DFT results

compound & space group & functional & volume per atom [Å^3/atom] \\
\hline
TePCl & P3m1 & PBEsol+D3 & 23.6 \\